[PBEsol ΔSCF on r2SCAN+rVV10 geometries] dried amorphous SiO2 surface with strained, exposed Si and a free OH density of 1.4 nm⁻², C atom (bonded to 3 H and Si; C-Si 1.85 Å) of intact adsorbed SiMe3(NHSiMe3), at a coverage of 0.69/nm² (remark: not checked against measurements; one small patch, and a learned potential made the glass; the surface is metastable, as it has a lower form): core-level C 1s binding-energy shift (relative to C bonded to 3 H and Si in gaseous SiMe3(NHSiMe3)) = 0.24 eV
[r2SCAN ΔSCF on r2SCAN+rVV10 geometries] monoclinic HfO2(-111) fluorinated to 18.3 F atoms/nm², C atom (bonded to 2 O and C) of intact adsorbed CF3COOH, at a coverage of 0.76/nm² (remark: not checked against measurements; the surface is metastable, as it has a lower form; a bond of the surface opens; less sure, as electrons probably drifted into a level that the hole pulls down): C 1s binding energy minus that of C bonded to 2 O and C in gaseous CF3COOH = 0.32 eV, C 1s final-state shift vs. C with 2 O and one C as nearest neighbors in CF3COOH vapor = -1.52 eV